With HSE06 hybrid DFT, we obtain for Zr7Ni8Sn4Sb4 [I-4m2] a calculated band gap with spin-orbit coupling of 0.70 eV.
With r2SCANh, we obtain for Y8In7SbO24 [P-1, #2] a calculated band gap with spin-orbit coupling of 2.58 eV, a density of 6.44 g/cm³ and an energy above competing phases of 99 meV/atom.
Calculations on Mg8TiBe8Sn15P32 [P-4, #81] with r2SCANh yield a calculated band gap with spin-orbit coupling of 1.75 eV, a density of 3.63 g/cm³ and an energy above competing phases of 57 meV/atom.
With HSE06 hybrid DFT, we obtain for Ca11Pt2Ge17O48 [P1, #1] a calculated band gap with spin-orbit coupling of 3.41 eV, a density of 5.16 g/cm³ and an energy above competing phases of 31 meV/atom.
Calculations on Sr16PtTe15O64 [P2] with HSE06 hybrid DFT yield a calculated band gap with spin-orbit coupling of 2.06 eV.
With HSE06 hybrid DFT, we obtain for LaTa3O9 [Pmma, #51] a calculated band gap with spin-orbit coupling of 3.80 eV. Measurements on LaTa3O9 (perovskite) find a band gap of 3.87 eV.
Calculations on PbIn16Se7S16 [Cm, #8] with HSEsol yield a calculated band gap with spin-orbit coupling of 1.68 eV, a density of 4.25 g/cm³ and an energy above competing phases of 87 meV/atom.
With HSEsol, we obtain for Na2Si25C24H15I [P1, #1] a calculated band gap with spin-orbit coupling of 3.59 eV, a density of 2.42 g/cm³ and an energy above competing phases of 46 meV/atom.
With r2SCANh, we obtain for Cs8PbSn7I8O48 [P312] a calculated band gap with spin-orbit coupling of 3.79 eV, a density of 4.87 g/cm³ and an energy above competing phases of 47 meV/atom.
With HSE06 hybrid DFT, we obtain for Ca17AgMo5TcO36 [P1, #1] a calculated band gap with spin-orbit coupling of 1.64 eV.
Calculations on Ca15OsO16 [Cmcm, #63] with HSE06 hybrid DFT yield a calculated band gap with spin-orbit coupling of 2.92 eV.
With r2SCANh, we obtain for Ag4Mg3TeO8 [R-3m, #166] a calculated band gap with spin-orbit coupling of 1.63 eV, a density of 6.19 g/cm³ and an energy above competing phases of 19 meV/atom.
Calculations on Na3Y4AgSe4S4 [C2/m, #12] with HSE06 hybrid DFT yield a calculated band gap with spin-orbit coupling of 2.55 eV.
Calculations on Ba23PbMo8O48 [P-1, #2] with r2SCANh yield a calculated band gap with spin-orbit coupling of 2.60 eV, a density of 6.10 g/cm³ and an energy above competing phases of 37 meV/atom.
Calculations on MgUZr22O24N16 [Pm, #6] with r2SCANh yield a calculated band gap with spin-orbit coupling of 2.54 eV, a density of 5.23 g/cm³ and an energy above competing phases of 32 meV/atom.
With HSE06 hybrid DFT, we obtain for PbZn31Te32 [P-43m, #215] a calculated band gap with spin-orbit coupling of 1.54 eV.